First-principles data

Task: estimate the transition-state theory on rev-vdW-DF2//r2SCAN+rVV10 result for bis(acetylacetonato)dioxomolybdenum adsorbed on clean TiSi2(001) with the C54 structure (1.57 nm² periodic slab, gas held at 10 Pa) (remark: not checked against measurements; includes a rearrangement of the surface; the slab has a lower form).
Answer: log10 of the equilibrium fractional coverage by the intact molecule, ignoring reactions (250 °C) 0.0

Q: What does transition-state theory on ωB97M-V//r2SCAN+rVV10 give for benzaldehyde adsorbed on amorphous Si3N4 with 4.3×10¹⁴ cm⁻² NH2 and 4.3×10¹⁴ cm⁻² NH (1.16 nm² periodic slab, gas held at 10 Pa) (remark: not checked against measurements; one patch of a glass that a learned potential made; the slab has a lower form)?
A: The log10 of the equilibrium fractional coverage by the intact molecule, ignoring reactions (250 °C) is -5.8.

Task: estimate the transition-state theory on r2SCAN+rVV10 result for (cyclopentadienyl)tris(dimethylamido)hafnium adsorbed on a full inhibitor layer of 3-hexyne (bound by hexyne + H* → C6H11*; 2.5 per nm²), less one molecule per cell, on non-crystalline HfO2 with 6.7 surface OH groups per square nanometer (1.19 nm² periodic slab, gas held at 10 Pa) (remark: not checked against measurements; one patch of a glass that a learned potential made; with estimated vibrations).
Answer: log10 of the equilibrium fractional coverage by the intact molecule, ignoring reactions (250 °C) -5.7

Task: estimate the transition-state theory on optB88-vdW//r2SCAN+rVV10 result for 1,3-diisopropylimidazol-2-ylidene adsorbed on clean TiN(100) (1.16 nm² periodic slab, gas held at 10 Pa) (remark: not checked against measurements; crowded by its periodic images).
Answer: log10 of the equilibrium fractional coverage by the intact molecule, ignoring reactions (250 °C) 0.0

Task: estimate the transition-state theory on rev-vdW-DF2//r2SCAN+rVV10 result for (diisopropylamino)silane adsorbed on a full inhibitor layer of (dimethylamino)trimethylsilane (bound by SiMe3(NMe2) → SiC5H14N* + ½ H2; 2.0 per nm²), less one molecule per cell, on clean Mo(110) surface (1.54 nm² periodic slab, gas held at 10 Pa) (remark: not checked against measurements; with estimated vibrations).
Answer: log10 of the equilibrium fractional coverage by the intact molecule, ignoring reactions (250 °C) 0.0

Q: What does transition-state theory on r2SCAN+rVV10 give for HfCl4 adsorbed on a full inhibitor layer of butanoic acid (bound by nPrCOOH → C4H7O2* + ½ H2; 6.3 per nm²), less one molecule per cell, on clean Ru(0001) surface (1.57 nm² periodic slab, gas held at 10 Pa) (remark: not checked against measurements; with estimated vibrations)?
A: The log10 of the equilibrium fractional coverage by the intact molecule, ignoring reactions (250 °C) is -10.2.

Task: estimate the transition-state theory on optB88-vdW//r2SCAN+rVV10 result for (cyclopentadienyl)trimethoxohafnium adsorbed on bare Cu(111) (0.88 nm² cell, gas at 10 Pa) (remark: not checked against measurements).
Answer: log10 of the equilibrium fractional coverage by the intact molecule, ignoring reactions (250 °C) -6.7

Q: What does transition-state theory on optB88-vdW//r2SCAN+rVV10 give for isopropoxodimethylaluminium adsorbed on a full inhibitor layer of acetylacetone (enol) (bound by Hacac → C5H7O2* + ½ H2; 2.7 per nm²), less one molecule per cell, on clean W(110) surface (1.48 nm² periodic slab, gas held at 10 Pa) (remark: not checked against measurements; with estimated vibrations)?
A: The log10 of the equilibrium fractional coverage by the intact molecule, ignoring reactions (250 °C) is 0.0.